r2SCAN run on a-InGaZnO (In:Ga:Zn = 1:3:6), O atom (bonded to 1 Ga and 3 Zn; 3.29 Å from the defect) at an O vacancy (charge +2; the missing O was bonded to 4 Zn; nearest metals Zn at 2.1 Å, Zn at 2.6 Å, Zn at 2.8 Å, Zn at 2.9 Å and Ga at 3.5 Å) (remark: such values missed their lab check; a learned potential made the glass) finished: C_Q (e²qQ/h) of ¹⁷O = 1.56 MHz, EFG asymmetry parameter η = 0.49
B3LYP-D4/C-PCM run on transition state in the aqueous oxidation of the Si-H bond of SiH(SiH3)2-H (a cluster model of silicon) by HOCl, 3 further explicit waters, etchant at 1 mol/L, one-step oxidation; at this point: Si-O forms, H-O forms, Si-H breaks, O-Cl breaks and H transfer finished: length of the Si–H bond to the leaving group = 1.572 Å, imaginary-mode frequency ν_i (magnitude) = 457 cm-1, length of the forming Si–O bond = 1.801 Å, attack angle relative to the bond to the leaving group = 63 degrees
r2SCAN+rVV10 run on MoCl₅ on clean β-Ga₂O₃(010), molecular adsorption, coverage 0.73 nm⁻² (remark: partly dissociated, with a bond stretched by over 18%; the gap nearly closes, so it's sensitive to the cell and method; the surface is metastable, as it has a lower form; at best metastable, as a reacted form is lower in r2SCAN+rVV10; a bond of the surface opens) finished: adsorption-induced deformation energy of the surface = 2.56 eV, deformation energy of the adsorbate = 2.36 eV, interaction energy of adsorbate and substrate frozen in their adsorbed geometries = -8.78 eV, adsorption energy contribution from nonlocal vdW correlation = -0.62 eV, ΔZPE_ads = 0.04 eV, maximum harmonic frequency of the adsorbate = 739 cm-1
r2SCAN+rVV10 on rescaled rev-vdW-DF2 geometries run on interstitial F in the subsurface of Si-terminated IrSi(011), b < a < c setting, F coverage 1.3 nm⁻², lowest-energy site ≤ 2.15 Å deep (remark: the same calculation in rev-vdW-DF2 missed its lab check on pure metals; a host atom moved far off its site) finished: absorption energy of fluorine with respect to gaseous HF minus half a molecule of H₂ (negative values are exothermic) = 2.37 eV, ΔE vs. F(ads) = 4.20 eV
PBEsol ΔSCF on HSE06 geometries run on amorphous Al₂O₃ film on amorphous InGaZnO₄, Al atom (bonded to 4 O at 1.75 to 1.99 Å; 3.8 Å from the defect's centre; 2.9 Å into the amorphous Al2O3 from the interface) at an O vacancy with added F (charge +1; 0.9 Å into the amorphous Al2O3 from the interface) in a stack (remark: atoms' shifts narrowly missed their lab check; one small model of the interface; includes a wider rearrangement of the stack; atoms move off their sites; the frozen core made Al's shifts 12% off in test molecules) finished: Al 2p XPS peak shift toward higher binding energy from the average position inside the amorphous Al₂O₃ before the defect is introduced = 0.88 eV, initial-state contribution to the Al 2p core-level shift relative to the mean line position inside defect-free amorphous Al₂O₃ = 0.83 eV, ΔBE(Al 2p), final-state component, w.r.t. avg. BE inside defect-free a-Al₂O₃ = 0.05 eV
HSE06 run on polar orthorhombic (Pca21) Hf0.5Zr0.5O2 with Ge on 6.25% of the cation sites and Ce on 6.25% of the cation sites, stress-free, one quasi-random Hf14Zr14Ge2Ce2O64 cell (remark: not checked against measurements) finished: a-axis lattice constant = 5.310 Å, b-axis length = 5.057 Å, unit-cell dimension along the c axis = 5.079 Å
PW6B95-D3(BJ) on a saddle from the learned potential OrbMol-v2 run on gas-phase reaction Mo(N(CH3)2)4 + cyclo[NHSiH2NHSiH2] → Mo(NHSiH2NHSiH2N(CH3)2)(N(CH3)2)3, second reactant: a molecular model of a silazane ring of two Si; surface modeled: silicon nitride (remark: not checked against measurements; DFT didn't confirm this saddle; a structure keeps a stray imaginary mode) finished: zero-point-exclusive TS energy relative to the reactants at infinite separation (S = 0 path, elementary step 2 of 2) = -56.2 kJ/mol
r2SCAN run on HfZrO₄ (HZO) in Pc, complex of Sr on the Hf site and a H interstitial defect (Sr_Hf–Hᵢ), polar orthorhombic phase, Hf and Zr in alternate (001) planes, charge -1, atom: O with 1 Zr at 1.99 Å, 1 Hf at 2.02 Å and 1 Sr at 2.26 Å, 2.3 Å from the defect finished: ground-state q_Bader(O) = -1.31 e, Δq_Bader(O) relative to the pristine bulk = 0.01 e